DFT results

Crystal  Symmetry  Method  Formation energy per atom [eV atom⁻¹]
TiFeBa₂O₆  R3̄m, no. 166  r2SCAN+U  -2.82
Nb₃Ti₂  I4/mmm, no. 139  PBE  0.06
NaSrBO3  P21/c  r²SCAN  -2.76
SbO₂F  Pnnm, no. 58  r2SCAN+rVV10  -1.76
Rh₃LaSi₂  P6/mmm, no. 191  r²SCAN  -1.07
MoBr2F  Pmmn  r2SCAN+rVV10  -1.28
ordered Ba₀.₅Sr₀.₅Fe₂O₄  P2₁, no. 4  r²SCAN  -2.15
Cr₃Fe₃O₈  P4̄2m, no. 111  r2SCAN+U  -2.03
VFe₂O₅  C2/c, no. 15  PBE+U  -1.96
PtCs₂  P6₃/mmc, no. 194  r2SCAN+rVV10  -0.09
Br  Immm  r2SCAN+D3  0.13
Ba₃Sn₂O₉H₄  C2/m, no. 12  r2SCAN+rVV10  -2.12